{"compound": "clean (111) surface of palladium", "system": "surface Pd atom (bonded to 9 Pd, and to Si of the adsorbate; 0.1 Å above the adsorbate-free surface's top heavy atom) beside the adsorbed product of the step SiMe3(NMe2) → SiMe3* + NMe2*, 0.95 nm⁻² coverage", "method": "r2SCAN+rVV10", "remark": "the product may have lower forms", "d_min(Pd–Pd) [angstrom]": 2.74, "maximum Pd–Pd bond length [angstrom]": 2.81, "Pd(surface)-Si(adsorbate) bond distance [angstrom]": 2.30}